## Ni3GeSi2 (space group Pmm2), +2.25% shear strain between [001] and [100]
r2SCAN results
mean nearest-neighbor separation: 2.323 Å
minimum first-shell coordination distance d_min of Ni: 2.289 Å
d_max from Ni to its first coordination shell: 2.725 Å

## Ag7 Cu1 (space group P4/mmm, No. 123), biaxially strained by -2% in the (110) plane
mBEEF results
DOS near E_F (about ±0.2 eV): 0.265 states/eV per atom

## Hg5 Mg1 Se6 (space group R32, No. 155)
PBEsol results
heat of formation: -0.30 eV per atom

## O1 S2 Y2 (space group P4/nmm, No. 129), keeping the Bi2OS2 lattice
HISS results
computed electronic band gap: 1.20 eV

## La2 Li1 O6 Ta1 (space group P21/c, No. 14)
vdW-DF-C09 results
remark: doubtful
m_e*: 2.18 m0

## Co2 Cu3 Pt2 (space group C2/m, No. 12), biaxially strained by +1.5% in the (001) plane
HSE06 results
magnetic moment: 0.70 μB per atom

## Mn3NiSi4 (space group R3)
PBEsol+SOC results
magnetic moment: 0.13 μB per atom

## Co1 F6 Ga1 (space group R-3, No. 148)
v2-sregTM results
remark: doubtful: the run may have ended in a false, metastable or unconverged electronic or spin state
computed electronic band gap: 0.00 eV